We ran rev-vdW-DF2 on Al(CH3)2 adsorbed on Al-terminated RuAl(100) precovered with 1.9 chd per nm² (1.61 nm² cell, chd: 1,3-cyclohexadiene) (remark: this method missed its lab check on clean surfaces; the program warned about an electronic state) and found that its energy of formation from Al(s), CH$_{4}$(g) and H$_{2}$(g) is 0.59 eV.